DFT results

Calculations on Zn2Ba2SeS3 in Pm with MACE-MPA-0 (machine-learned potential) yield a bulk modulus of 22 GPa.